{"compound": "MnP-type NiGe", "method": "GGA-PBEsol", "first-shell Ni bond distance (max.) [Å]": 2.775}
{"compound": "InAlO3", "space_group": "No. 155", "method": "HSE06@PBE", "calculated energy gap [eV]": 4.17}
{"compound": "Ba2FeSnO6", "space_group": "No. 123", "system": "[001] axis strained uniaxially by -0.75%", "method": "GGA-PBE", "remark": "doubtful", "DOS near EF (about ±0.2 eV) [states/eV per atom]": 0.092, "spin polarization P close to the Fermi level [%]": 19.55}
{"compound": "B2 TaRu", "method": "r²SCAN", "DOS near EF (about ±0.2 eV) [states/eV per atom]": 1.475, "avg. Fermi velocity vF [10⁵ m/s]": 3.457}